{"formula": "amorphous mixed oxide of indium, gallium and zinc in the atomic proportions 10:1:1", "case": "O atom (of a hydroxyl; neighbours In at 2.19 Å (which has 6 O), In at 2.39 Å (6 O), In at 2.42 Å (6 O); H at 0.972 Å; 0.97 Å from the defect) at interstitial H (charge -1; as a hydroxyl; nearest metals In at 2.5 Å, In at 2.6 Å, In at 2.7 Å, In at 2.7 Å and In at 3.0 Å)", "xc": "HSE06 ΔSCF on r2SCAN geometries", "remark": "a learned potential made the glass; it may ionize in a larger cell; metals trap two of the electrons, and in HSE06 such forms are almost never as stable as charge +1; includes a lasting rearrangement of the glass; without the cell's charged background, about 0.2 eV higher per unit of positive charge", "XPS chemical shift ΔEb of the O 1s level relative to its mean in the defect-free film [eV]": 1.04}
{"formula": "antiferrodistortive O3SrTi", "case": "Ag_Ti, charge +1, atom: O with 1 Ag at 1.98 Å, 1 Ti at 2.01 Å and 4 Sr at 2.61 to 2.94 Å, 2.0 Å from the defect", "xc": "r2SCAN ΔSCF", "remark": "such values missed their lab check; metastable, as the same atoms form a lower defect; less sure, as charge may have moved towards the hole", "O 1s core-level shift relative to the same site in the perfect crystal [eV]": 0.16, "O 1s BE shift referenced to the mean over O sites in the pristine host [eV]": 0.16, "core-hole screening component of the oxygen 1s XPS chemical shift vs. the same crystallographic site in the defect-free crystal [eV]": -0.52}
{"formula": "amorphous mixed oxide of indium, gallium and zinc in the atomic proportions 1:4:1", "case": "O atom (neighbours Ga at 1.88 Å (which has 4 O), Ga at 1.93 Å (4 O), In at 2.31 Å (6 O); 2.22 Å from the defect) at an O vacancy (charge +2; the missing O was bonded to 1 Ga and 2 Zn; nearest metals Ga at 2.2 Å, Zn at 2.4 Å, Zn at 2.6 Å, Ga at 3.2 Å and Ga at 3.5 Å)", "xc": "LAK ΔSCF on r2SCAN geometries", "remark": "not checked against measurements; a learned potential made the glass; includes a lasting rearrangement of the glass; without the cell's charged background, about 0.2 eV higher per unit of positive charge", "XPS chemical shift ΔEb of the O 1s level relative to its mean in the defect-free film [eV]": 0.05}
{"formula": "hydroxylated α-Al2O3 (0001) facet with bridge-bonded OH at a surface concentration of 15.3/nm²", "case": "O atom (in a molecule with no bond to the surface; bonded to H and C; donating an H bond to O) of intact adsorbed tBuCOOH, coverage 0.73 × 10¹⁴ cm⁻²", "xc": "HSE06 ΔSCF on r2SCAN+rVV10 geometries", "remark": "not checked against measurements", "core-level O 1s binding-energy shift (relative to O bonded to H and C in gaseous tBuCOOH) [eV]": -2.49}
{"formula": "amorphous mixed oxide of indium, gallium and zinc in the atomic proportions 2:2:1", "case": "hydroxyl's O at interstitial H (charge +1)", "xc": "HSE06 ΔSCF on r2SCAN geometries", "remark": "a learned potential made the glass; without the cell's charged background, about 0.2 eV higher per unit of positive charge; some sites include a lasting rearrangement of the glass", "average O 1s binding energy shift of the 4 O atoms coordinated by 3 In, with respect to the O average in the defect-free film [eV]": 1.09}
{"formula": "amorphous mixed oxide of indium, gallium and zinc in the atomic proportions 2:1:1", "case": "O atom (neighbours Ga at 1.86 Å (which has 5 O), Ga at 1.88 Å (5 O), Zn at 2.10 Å (4 O), In at 2.14 Å (6 O)), quenched sample no. 8, free of defects", "xc": "HSE06 ΔSCF on r2SCAN geometries", "remark": "not checked against measurements; a learned potential made the glass", "XPS chemical shift ΔEb of the O 1s level relative to its mean in the defect-free film [eV]": 0.91}
{"formula": "amorphous HfO2 on an amorphous InGaZnO4 substrate", "case": "O atom (bonded to 1 H at 0.98 Å and 2 Ga at 1.86 to 1.90 Å; bonded to the added H; 4.2 Å into the amorphous InGaZnO4 from the interface) at a Ga vacancy with added 2 H (charge +2; spin moment 1 μB; 2.3 Å into the amorphous InGaZnO4 from the interface) in a stack", "xc": "PBEsol ΔSCF on HSE06 geometries", "remark": "atoms' shifts narrowly missed their lab check; one small model of the interface; the mean of any spin-split line; includes a wider rearrangement of the stack; atoms move off their sites", "core-level shift (CLS) of O 1s from its mean binding energy inside the pristine (defect-free) amorphous InGaZnO4 [eV]": 1.86}
{"formula": "HfO4Si", "sg": "No. 141", "case": "Va_Hf–Ti_Hf pair, charge -2, atom: O with 1 O at 1.49 Å, 1 Si at 1.71 Å and 1 Hf at 2.32 Å, 2.3 Å from the defect", "xc": "HSE06 ΔSCF on r2SCAN geometries", "remark": "such values missed their lab check", "O 1s core-electron binding energy shift (ΔCEBE) relative to the pristine lattice [eV]": 2.04}
{"formula": "monoclinic Ga2O3", "case": "S_O–N_O pair, charge +3, on the O site with 3 Ga at 1.84 to 1.94 Å, atom: O with 1 S at 1.66 Å and 2 Ga at 1.93 to 2.26 Å, 1.7 Å from the defect", "xc": "HSE06 ΔSCF on r2SCAN geometries", "remark": "such values missed their lab check", "O 1s core-level shift relative to the same site in the perfect crystal [eV]": 2.63, "O 1s BE shift referenced to the mean over O sites in the pristine host [eV]": 2.40}
{"formula": "amorphous Al2O3 on an amorphous In3GaZn2O8 substrate", "case": "O atom (bonded to 1 H at 0.96 Å, 1 Al at 1.91 Å and 1 In at 2.11 Å; bonded to the added H; 0.6 Å into the amorphous In3GaZn2O8 from the interface) at an In vacancy with added 2 H (charge -1; 2.0 Å into the amorphous In3GaZn2O8 from the interface) in a stack", "xc": "PBEsol ΔSCF on HSE06 geometries", "remark": "atoms' shifts narrowly missed their lab check; one small model of the interface", "core-level shift (CLS) of O 1s from its mean binding energy inside the pristine (defect-free) amorphous In3GaZn2O8 [eV]": 0.99, "initial-state contribution to the O 1s core-level shift relative to the mean line position inside defect-free amorphous In3GaZn2O8 [eV]": -0.30, "final-state shift ΔEFS(O 1s) vs. the mean line inside a-In3GaZn2O8 without the defect [eV]": 1.29}
{"formula": "non-crystalline InGaZnO4", "case": "O atom (neighbours Ga at 1.86 Å (which has 4 O), Zn at 2.05 Å (5 O), Zn at 2.06 Å (4 O), In at 2.20 Å (5 O); 2.38 Å from the defect) at an O vacancy with one H 2.7 Å away (charge -1; as H on metal; the missing O was bonded to 1 In and 2 Zn; the metals nearest to the vacant site are Zn at 1.2 Å, Zn at 1.8 Å, In at 2.3 Å, Ga at 2.9 Å and Ga at 2.9 Å)", "xc": "LAK ΔSCF on r2SCAN geometries", "remark": "not checked against measurements; a learned potential made the glass; metals trap two of the electrons, and in HSE06 such forms are almost never as stable as charge +1; without the cell's charged background, about 0.2 eV higher per unit of positive charge", "XPS chemical shift ΔEb of the O 1s level relative to its mean in the defect-free film [eV]": 0.23}
{"formula": "amorphous SiO2 on an amorphous InGaZnO4 substrate", "case": "O atom (bonded to 1 Si at 1.63 Å and 2 In at 2.10 to 2.47 Å; 2.9 Å from the defect's centre; 1.5 Å into the amorphous InGaZnO4 from the interface) at an O vacancy with added N (charge 0; spin moment 1 μB; 1.3 Å into the amorphous InGaZnO4 from the interface) in a stack", "xc": "PBEsol ΔSCF on HSE06 geometries", "remark": "atoms' shifts narrowly missed their lab check; one small model of the interface; the mean of any spin-split line", "core-level shift (CLS) of O 1s from its mean binding energy inside the pristine (defect-free) amorphous InGaZnO4 [eV]": -0.49}
{"formula": "(110)Si/SiO2 structure", "case": "O atom (bonded to 2 Si at 1.62 to 1.68 Å with an angle of 140°; 2.7 Å from the defect's centre; 0.3 Å into the Si from the interface) at a Si vacancy (charge -2; 2.9 Å into the Si from the interface) in a stack", "xc": "PBEsol ΔSCF on HSE06 geometries", "remark": "atoms' shifts narrowly missed their lab check; one small model of the interface; includes this model's interface dipole", "core-level shift (CLS) of O 1s from its mean binding energy inside the pristine (defect-free) amorphous SiO2 [eV]": -1.66, "initial-state contribution to the O 1s core-level shift relative to the mean line position inside defect-free amorphous SiO2 [eV]": -0.43, "final-state shift ΔEFS(O 1s) vs. the mean line inside a-SiO2 without the defect [eV]": -1.23}
{"formula": "amorphous In-Zn oxide (In:Zn = 1:5)", "case": "O atom (of a hydroxyl; neighbours Zn at 2.01 Å (which has 4 O), Zn at 2.10 Å (4 O), In at 2.15 Å (5 O); H at 0.997 Å; 1.0 Å from the defect) at interstitial H (charge +1; as a hydroxyl; nearest metals Zn at 2.4 Å, Zn at 2.4 Å, Zn at 2.5 Å, Zn at 2.6 Å and Zn at 2.7 Å)", "xc": "r2SCAN ΔSCF", "remark": "a learned potential made the glass; includes a lasting rearrangement of the glass; without the cell's charged background, about 0.2 eV higher per unit of positive charge", "XPS chemical shift ΔEb of the O 1s level relative to its mean in the defect-free film [eV]": 1.63}
{"formula": "a-GaZnO (Ga:Zn = 1:5)", "case": "O atom (neighbours Ga at 1.86 Å (which has 4 O), Zn at 1.96 Å (4 O), Zn at 2.04 Å (4 O), Zn at 2.05 Å (2 O); 2.43 Å from the defect) at an O vacancy with one H 2.6 Å away (charge -1; as H on metal; the missing O was bonded to 1 Ga and 2 Zn; the metals nearest to the vacant site are Zn at 1.4 Å, Zn at 1.5 Å, Zn at 1.8 Å, Ga at 2.5 Å and Zn at 2.9 Å)", "xc": "r2SCAN ΔSCF", "remark": "not checked against measurements; a learned potential made the glass; it may ionize in a larger cell; metals trap two of the electrons, and in HSE06 such forms are almost never as stable as charge +1; without the cell's charged background, about 0.2 eV higher per unit of positive charge", "XPS chemical shift ΔEb of the O 1s level relative to its mean in the defect-free film [eV]": 0.93}
{"formula": "amorphous Al2O3 on an amorphous InGaZnO4 substrate", "case": "O atom (bonded to 2 Ga at 1.88 to 1.89 Å and 1 Zn at 1.94 Å; 3.2 Å from the defect's centre; 1.1 Å into the amorphous InGaZnO4 from the interface) at an O vacancy with added S (charge 0; 0.3 Å into the amorphous Al2O3 from the interface) in a stack", "xc": "HSE06 ΔSCF", "remark": "atoms' shifts narrowly missed their lab check; one small model of the interface; includes a wider rearrangement of the stack", "O 1s core-level shift (CLS) referenced to the same atom in the defect-free cell [eV]": -0.26}